{"formula": "gaseous FNO", "case": "name: nitrosyl fluoride", "xc": "ωB97M-V//ωB97X-D3(BJ)", "N 2p character of the excess-electron orbital in the highly stretched anion [%]": 59, "O 2p character of the excess-electron orbital in the highly stretched anion [%]": 37, "root-mean-square radius of the extra electron's orbital in the much stretched anion [Å]": 1.1}